DFT results

PbSn₃Se₄ (space group Cmmm), neutral Pb vacancy (VPb), supercell size: 32 atoms, reference: pure elements
functional: LDA
remark: doubtful: it includes the strain energy of another functional's geometry
ΔEf: 1.81 eV